Crystal	Space group	System	Functional	Mean density of states in a window of roughly ±0.2 eV centred on EF [states/eV per atom]
Hf2TaS3Se3	Cm, monoclinic	same cell size and shape as TaPt2S3Se3	vdW-DF-C09	0.307